Simulation summary

With LAK + Landauer transport, we obtain for Cu at the Σ19 (116)[1-10] symmetric tilt grain boundary in bcc Mo (substituting for Mo, 3.27 solute atoms per nm²) (remark: the same calculation in r2SCAN missed its lab check on pure metals' clean boundaries; may not be converged) a specific resistance added to the clean boundary's of -0.126 fΩ m², a specific resistance of 0.771 fΩ m², a mean electron reflection probability of 47.9 % and a Landauer conductance per area of 0.6219 ×10¹⁵ S/m².
Calculations on Mn at a (10-12)[1-210] STGB in hcp Ru (substituting for Ru, 5.84 solute atoms per nm²) with LDA + Landauer transport (remark: the same calculation in r2SCAN missed its lab check on pure metals' clean boundaries; the functionals differ widely on the added resistance; what a magnetic solute adds depends strongly on the functional; the functionals differ on the solute's moment; may not be converged; its magnetic state is unsure) yield a specific resistance added to the clean boundary's of -0.040 fΩ m², a specific resistance of 0.499 fΩ m², a mean electron reflection probability of 46.5 % and a Landauer conductance per area of 0.9312 ×10¹⁵ S/m².
Calculations on O at the Σ9 (221)[1-10] symmetric tilt grain boundary in fcc Cu (interstitial, 1.3 solute atoms per nm²) with PBEsol + Landauer transport (remark: the same calculation in r2SCAN missed its lab check on pure metals' clean boundaries) yield a specific resistance added to the clean boundary's of 0.12 fΩ m², a specific resistance of 0.366 fΩ m², a mean electron reflection probability of 29.4 % and a Landauer conductance per area of 0.8042 ×10¹⁵ S/m².